First-principles data

Li4UO5(1 1 0) slab [I4/m, tetragonal], film thickness 9.5 Å; DFT-HSE06; mean nearest-neighbour (NN) spacing: 1.957 angstrom; extent of the slab's atomic coordinates along the surface normal: 8.085 angstrom; minimum atomic pair distance r_min: 1.855 angstrom